At the optB88-vdW level, SrMgZn$_2$Ga$_2$ (P-3m1, #164) shows a calculated VBM–CBM gap of 0.00 eV.

According to r²SCAN, ordered AlP$_{0.6}$As$_{0.4}$ (R3m, #160) has a directional harmonic mean hole mass ⟨1/m$_h$*⟩⁻¹ of 0.331 m0.